Simulation summary

formula	symmetry	case	method	remark	density of electronic states g(E) within roughly 0.4 eV on either side of the Fermi level [states/eV per atom]
W2V2S7Se	Pm	Cl substituting for S (site 4 of 7), 7.14% Cl	PBE+D3(BJ)	doubtful	0.369
1T-tantalum disulphide	-	-	DFT (LDA)	-	0.463